| compound | space group | method | calculated density [g/cm3] | decomposition energy ΔE_d (compound minus competing phases) [meV/atom] | cohesive energy per atom [eV per atom] | density of states at the Fermi energy [per eV per atom] |
|---|---|---|---|---|---|---|
| Cr₃Zr₂B₁₄ | P-6m2 | r²SCAN | 5.07 | 128 | 6.12 | 0.21 |